Simulation summary

Boltzmann equation in PET-MAD, on a structure that the potential relaxed and DFT didn't predicts that potassium tungstate (K2WO4) (Fd-3m, no. 227) (temperature: 300) has a Tr(κL)/3 at 300 K (BTE, ML interatomic potential) of 1.71 W m⁻¹ K⁻¹, a lattice thermal conductivity (LTC) along the highest-LTC direction, MLFF-based BTE, 300 K of 1.71 W m⁻¹ K⁻¹, a lattice thermal conductivity along the least conductive direction at 300 K (BTE, machine-learned potential) of 1.71 W m⁻¹ K⁻¹, a MLIP-BTE average κ_lat at 300 K with no isotope scattering of 1.73 W m⁻¹ K⁻¹, a mean ratio of phonon linewidth to phonon frequency at 300 K from the Boltzmann equation with MLIP force constants of 4.6 % and a relative coherence contribution to the lattice thermal conductivity at 300 K (BTE, machine-learned potential) of 17 %.